When N2 adsorbed on TiN(100) exposing both N and Ti atoms is calculated with RPBE//rev-vdW-DF2 (remark: the same calculation in rev-vdW-DF2 missed its lab check), the adsorption energy (negative if bound) is -0.09 eV and the formation energy (against NH3(g) and H2(g)) is 1.52 eV. We ran transition-state theory on RPBE with PBEsol's prefactor on Ni adatom on Ni(1 ML)/Ru(0001), pseudomorphic (remark: not checked against measurements; it's partly embedded in the top layer; the added element's arrangement is assumed) and found that its rate per path of hopping in the easiest direction (25 °C) is 1e+11 s⁻¹ and its rate per path of hopping in the easiest direction (100 °C) is 2.3e+11 s⁻¹. We ran CCSD(T)//PBE0-D3(BJ) on the gas-phase reaction cyclo[C(CH2CH3)CH2CH2CH2CH2CH] → cyclo[C(CHCH2)CH2CH2CH2CH2CH] + H2 (remark: not checked against measurements) and found that its reaction enthalpy at 298 K is 111.1 kJ/mol. We ran DFT-r2SCAN on a hydrogen–magnesium defect pair (H_i–Mg_Zr) in monoclinic zirconia (charge -1, atom: Mg with 7 O at 2.07 to 2.54 Å and 1 H at 2.11 Å, part of the defect) and found that its Bader charge of Mg (ground state) is 1.71 e. We ran r²SCAN + Landauer transport on Co at the Σ11 (113)[1-10] symmetric tilt grain boundary in fcc Cu (substitutional (Cu replaced), solute loading 1.18 atoms per nm²) (remark: this method missed its lab check on pure metals' clean boundaries; the solute hardly binds there; the solute's site lies off the boundary plane; the functionals differ widely on the added resistance; what a magnetic solute adds depends strongly on the functional; may not be converged) and found that its specific resistance added to the clean boundary's is 0.0224 fΩ m², its specific resistance is 0.0874 fΩ m², its mean electron reflection probability is 9.02 % and its Landauer conductance per area is 1.032 ×10¹⁵ S/m². We ran RPBE-D3//r²SCAN+rVV10 on MoO2Cl2 adsorbed on bare monoclinic HfO2(-111) (coverage 0.76 per nm², intact) (remark: not checked against measurements) and found that its adsorption energy (negative if bound) is -2.04 eV. We ran rev-vdW-DF2//r²SCAN+rVV10 on the ligand transfer F* + HCOOH → HCOO* + HF, which hands HCOO to a top Ga atom (originally bonded to 3 F and 2 O) on fluorinated β-Ga2O3(010), with 11.6 F per nm² (1.37 nm² cell) (remark: not checked against measurements; the product has a lower form; the surface is metastable, as it has a lower form) and found that its reaction energy (from the separated reactants to the separated products) is -0.53 eV and its desorption energy of the gaseous product is 0.80 eV. When Ir(C2H5)Cl2 on Ir(111) is calculated with RPBE//rev-vdW-DF2 (remark: the same calculation in rev-vdW-DF2 missed its lab check; some starts fell apart, so it may be short-lived), the formation energy (against Ir(s), CH4(g), HCl(g) and H2(g)) is 1.70 eV. We ran ωB97M-V//ωB97X-D3(BJ) on the dissociation of GeN⁻ into Ge⁻ and N in the gas phase (parent molecule: germanium mononitride) (remark: not checked against measurements; unsure, as CCSD(T) disagrees) and found that its dissociation energy at 0 K is 4.91 eV. When rock salt AlN with Zn on 25% of the cation sites and Ta on 12.5% of the cation sites (stress-free, one quasi-random Al30Zn12Ta6N48 cell) is calculated with HSE06 on r²SCAN+rVV10 geometries (remark: not checked against measurements), the highest filled level relative to the wurtzite phase's (aligned at the anions) is -0.10 eV and the lowest empty level relative to the wurtzite phase's (aligned at the anions) is -0.36 eV. When the gas-phase dissociative electron attachment e⁻ + Ta(NEt)I3 → TaI3 + NEt⁻ is calculated with ωB97M-V//ωB97X-D3(BJ) (remark: not checked against measurements; a ground state's spin is unsure), the thermochemical threshold energy at 0 K is 5.94 eV. When the gas-phase dissociative electron attachment e⁻ + Sn(allyl)2 → Sn(allyl)⁻ (rearranged) + allyl is calculated with ωB97M-V//ωB97X-D3(BJ) (remark: not checked against measurements), the thermochemical threshold energy at 0 K is 1.14 eV. We ran B2GP-PLYP-D3(BJ)//ωB97X-D3(BJ) on the gas-phase dissociative electron attachment e⁻ + SnH3(NHMe) → SnH3⁻ + NHMe (remark: not checked against measurements) and found that its thermochemical threshold energy at 0 K is 1.00 eV. When an O atom (bonded to 1 In and 2 Ga; to 1 In and 3 Ga without the defect; 2.50 Å from the defect) at interstitial H (charge -1; as H on metal; nearest metals Ga at 1.5 Å, Ga at 1.9 Å, Ga at 3.1 Å, Ga at 3.6 Å and In at 3.8 Å) in amorphous In-Ga-Zn oxide (In:Ga:Zn = 2:3:1) is calculated with HSE06 on r²SCAN geometries (remark: such values missed their lab check; a learned potential made the glass; usually not the lowest form at this charge; includes a lasting rearrangement of the glass), the quadrupole coupling C_Q of ¹⁷O is 2.71 MHz. When an O vacancy near the interface of orthorhombic Hf0.5Zr0.5O2(100) on amorphous SiO2 (5.0 Å into the amorphous SiO2 from interface 1, total charge 0, reaction: Si-Si + a free H atom → Si• + H-Si, or a bridge of H) is calculated with DFT-r2SCAN (remark: one path at one site in one model; may include a change elsewhere in the stack; the start is hardly a minimum; not checked against measurements), the forward barrier is 0.00 eV and the reaction energy (final less initial state) is -1.53 eV. We ran binary-encounter-Bethe (BEB) theory on Hartree-Fock orbitals with an ωB97M-V threshold on gaseous TaI5 (name: tantalum pentaiodide) (remark: not checked against measurements; its ionization threshold is unsure; Hartree-Fock's electronic state may differ from DFT's) and found that its total electron-impact ionization cross section at 10 eV is 0.718 Å², its total electron-impact ionization cross section at 12 eV is 3.30 Å², its total electron-impact ionization cross section at 15 eV is 8.98 Å², its total electron-impact ionization cross section at 20 eV is 16.9 Å², its total electron-impact ionization cross section at 30 eV is 25.2 Å² and its total electron-impact ionization cross section at 50 eV is 29.6 Å².